Computed values

compound, space group, case, method, atomic magnetic moment of chromium [μ_B]
tantalum disilicide (TaSi2), P6_222, Cr_Ta, RPBE on r2SCAN geometries, 0.54